First-principles data

1. (100) Ta₈Sn surface [I4/mmm], 4.9 Å film: HSE (remark: doubtful: it includes the strain energy of another functional's geometry) surface energy per unit area 3.15 J/m2
2. (010) Sr₅CaO₆ surface [C2/m], 16.1 Å film: vdW-DF3-opt2 (remark: doubtful: it includes the strain energy of another functional's geometry) surface energy per unit area 1.32 J/m2
3. (101̄1) RhPt₂Ga₂ surface [P3̄m1], 8.8 Å film: HSE12 (remark: doubtful: it includes the strain energy of another functional's geometry) surface energy per unit area 1.60 J/m2
4. (110) MgTiCuIn surface [P4mm], 10.7 Å film: HSE (remark: doubtful: it includes the strain energy of another functional's geometry) surface energy per unit area 1.20 J/m2
5. (110) Cs₂RbFeF₆ surface [Fm3̄m], 6.5 Å film: GGA-PBEsol surface energy per unit area 0.25 J/m2
6. (101̄1) Ta₁₂Cr surface [R3̄m], 13.8 Å film: rMS-RPBEl (remark: doubtful: it includes the strain energy of another functional's geometry) surface energy per unit area 2.50 J/m2
7. (110) Ti₄VPd₃ surface [P4/mmm], 8.1 Å film: r²SCAN surface energy per unit area 1.99 J/m2
8. rubidium copper trichloride (RbCuCl₃) [I4/mcm], (100) face, 7.0 Å film: PET-OMat-S (machine-learned potential) surface energy per unit area 0.07 J/m2
9. (110) Mg₃HfAu₄ surface [P4/mmm], 11.4 Å film: r²SCAN surface energy per unit area 1.09 J/m2
10. (001) Au₃InSb₂ surface [I4/mmm], 8.6 Å film: DFT-LDA (remark: doubtful: it includes the strain energy of another functional's geometry) surface energy per unit area 0.52 J/m2
11. (001) GdRu₂B₂ surface [Fddd], 9.7 Å film: GGA-PBEsol surface energy per unit area 2.34 J/m2
12. In3Ga2P5 [Imm2], (010) surface, 10.1 Å film: HSEsol (remark: doubtful: it includes the strain energy of another functional's geometry) surface energy per unit area 0.81 J/m2
13. (101̄0) KCoCl₃ surface [P6₃/mmc], 5.9 Å film: HSE (remark: doubtful: the reference from which the result counts may be unsound) surface energy per unit area 0.06 J/m2
14. (112̄0) ordered Cd₀.₂Hg₀.₄Zn₀.₄S surface [R3m], 4.0 Å film: PET-OMat-S (machine-learned potential) surface energy per unit area 0.17 J/m2
15. Rb4SSe [P4/mmm], (101) surface, 18.0 Å film: GGA-PBEsol surface energy per unit area 0.16 J/m2
16. Sr6SeTe5 [C2/m], (010) surface, 13.9 Å film: HSE surface energy per unit area 0.58 J/m2